| Crystal | Symmetry | System | Functional | Remark | Result |
|---|---|---|---|---|---|
| diamond cubic Si | - | Ta interstitial (Ta_i), charge +1, spin 1, about C3v symmetry, nucleus: Si with 4 Si at 2.33 to 2.46 Å and 1 Ta at 2.44 Å, 2.44 Å from the atom with the most spin | r2SCAN on HSE06 geometries | the ground state is unsure; sensitive to the k-mesh | net spin within the atom's Voronoi cell 0.039 electrons |
| monoclinic ZrO2 | - | H interstitial complexed with the H interstitial (H_i–H_i), charge +1, spin 1/2, about C1 symmetry, nucleus: Zr with 7 O at 2.13 to 2.25 Å and 1 H at 2.39 Å, with the most spin | DD-PBE0 on HSE06 geometries | this charge is never the stable one | net spin within the atom's Voronoi cell 0.342 electrons |
| β-Si3N4 | P63/m | C on N's site next to a vacancy of N, charge +1, spin 1/2, on the N site with 3 Si at a mean 1.74 Å and the N site with 3 Si at a mean 1.74 Å, about C1 symmetry, nucleus: Si with 3 N at 1.73 to 1.75 Å and 1 C at 1.82 Å, 1.82 Å from the atom with the most spin | DD-PBE0 on HSE06 geometries | this charge is never the stable one | net spin within the atom's Voronoi cell 0.017 electrons |
| 3C-SiC | - | B-on-C substitution (B_C), 3C polytype, charge +1, spin 1, about C3v symmetry, nucleus: C with 4 Si at 1.88 to 1.89 Å, 6.16 Å from the atom with the most spin, mean of 6 alike | r2SCAN on HSE06 geometries | the ground state is unsure | net spin within the atom's Voronoi cell 0.020 electrons |
| monoclinic HfO2 | - | O vacancy complexed with a Si-on-Hf substitution (V_O–Si_Hf), charge -1, spin 1/2, on the O site with 3 Hf at a mean 2.08 Å, about C1 symmetry, nucleus: Hf with 6 O at 2.02 to 2.20 Å, 3.42 Å from the atom with the most spin | r2SCAN on HSE06 geometries | - | net spin within the atom's Voronoi cell 0.036 electrons |
| α-GaN | - | Mn-on-Ga substitution (Mn_Ga), charge +2, spin 1, about C3v symmetry, nucleus: Mn with 4 N at 1.81 Å, part of the defect and with the most spin | r2SCAN on HSE06 geometries | - | net spin within the atom's Voronoi cell 1.989 electrons |
| zinc-blende SiGe | F-43m | vacancy of Ge, an ordered alloy, charge -1, spin 1/2, about Cs symmetry, nucleus: Si with 4 Ge at 2.40 to 2.43 Å, 4.14 Å from the atom with the most spin | DFT-HSE06 | a lower, rearranged state exists; the state is in doubt; the ground state is unsure | net spin within the atom's Voronoi cell 0.038 electrons; s contribution to the site's PAW-sphere spin magnetisation 0.003 electrons; local p-channel spin population (PAW-sphere projection) 0.014 electrons; integrated d spin density inside the atomic PAW sphere 0.001 electrons |
| A-La2O3 | - | interstitial O (O_i), charge +1, spin 1/2, about Ci symmetry, nucleus: La with 7 O at 2.36 to 2.73 Å, 4.73 Å from the atom with the most spin, mean of 2 alike | PBEsol on HSE06 geometries | this charge is never the stable one | net spin within the atom's Voronoi cell 0.001 electrons |